Formula & Space group & Case & Method & Remark & Result \\
\hline
zircon-type ZrSiO$_4$ & - & Gd-on-Zr substitution & DFT-r2SCAN & - & N$_{unpaired}$ (excluding 4f, q = 0) 1; N$_{unpaired}$ (excluding 4f, q = -1) 0.0 \\
4H-SiC & - & Gd-on-C substitution, lattice site of multiplicity 2 and Wyckoff letter a, bonded to 4 Si, bond lengths averaging 1.89 Å & DFT-r2SCAN & - & N$_{unpaired}$ (excluding 4f, q = -1) 0.0 \\
HfZrO4 & Cmmm & Gd on Zr's site & DFT-r2SCAN & - & N$_{unpaired}$ (excluding 4f, q = 0) 1; N$_{unpaired}$ (excluding 4f, q = -1) 0.0 \\
zincblende GeSi & F$\bar{4}$3m & Er-on-Ge substitution & DFT-r2SCAN & - & N$_{unpaired}$ (excluding 4f, q = +1) 0.0; N$_{unpaired}$ (excluding 4f, q = 0) 1; N$_{unpaired}$ (excluding 4f, q = -1) 0.0 \\
alpha-quartz SiO$_2$ & - & Gd-on-Si substitution & DFT-r2SCAN & - & N$_{unpaired}$ (excluding 4f, q = +3) 0.0; N$_{unpaired}$ (excluding 4f, q = +2) 1; N$_{unpaired}$ (excluding 4f, q = +1) 0.0; N$_{unpaired}$ (excluding 4f, q = 0) 1; N$_{unpaired}$ (excluding 4f, q = -1) 0.0 \\
orthorhombic Si$_2$CN$_4$ & Aea2 & Gd-on-Si substitution & DFT-r2SCAN & - & N$_{unpaired}$ (excluding 4f, q = +3) 0.0; N$_{unpaired}$ (excluding 4f, q = 0) 1; N$_{unpaired}$ (excluding 4f, q = -1) 0.0 \\
alpha-Si3N4 & P31c & Er on Si's site, on the 6c site with 4 N neighbours at a mean 1.74 Å & DFT-r2SCAN & - & N$_{unpaired}$ (excluding 4f, q = +1) 0.0; N$_{unpaired}$ (excluding 4f, q = 0) 1; N$_{unpaired}$ (excluding 4f, q = -1) 0.0 \\
cubic Dy$_2$O$_3$ & - & Ti-on-Dy substitution, lattice site of multiplicity 8 and Wyckoff letter a, bonded to 6 O, bond lengths averaging 2.28 Å & DFT-r2SCAN & the spin is unsure & N$_{unpaired}$ (excluding 4f, q = +1) 0.0; N$_{unpaired}$ (excluding 4f, q = 0) 1; N$_{unpaired}$ (excluding 4f, q = -1) 2 \\